First-principles data

Task: estimate the transition-state theory on rev-vdW-DF2//r2SCAN+rVV10 (no better than guessing on published processes) result for the initial uptake of HfCl4 after the inhibitor acetylacetone (enol) (100 Pa; a full layer wherever it stays) on clean Cu(111) vs. SiOCH modelled as methylated a-SiO₂ with 2.8 Si-CH₃/nm² and 1.4 OH/nm² (precursor gas at 10 Pa) (remark: this method missed its lab check on sticking probabilities; first steps on ideal surfaces, not a film's selectivity; one patch of a glass that a learned potential made; the limits are for a further step that takes 1 s or no time; the slab may have a lower form; this approach missed its lab check on selectivity; uptake on Cu(111) may be too high).
Answer: lower limit of log10 of the uptake rate on Cu(111) over that on SiOCH (150 °C) -7.3, lower limit of log10 of the uptake rate on Cu(111) over that on SiOCH (250 °C) -8.1, lower limit of log10 of the uptake rate on Cu(111) over that on SiOCH (350 °C) -8.7, upper limit of log10 of the uptake rate on Cu(111) over that on SiOCH (150 °C) 1.5, upper limit of log10 of the uptake rate on Cu(111) over that on SiOCH (250 °C) 2.0 and upper limit of log10 of the uptake rate on Cu(111) over that on SiOCH (350 °C) 2.3